Computed values

Ag2Br7Rb2Tl in I4/mmm
functional: hybrid DFT (HSE06)
computed electronic band gap Eg with SOC included: 0.00 eV

Cu6In6Zr in Immm
functional: DFT (r2SCAN)
mean Zr Bader volume: 17.1 Å3
mean Cu Bader volume: 14.1 Å3
mean In Bader volume: 19.8 Å3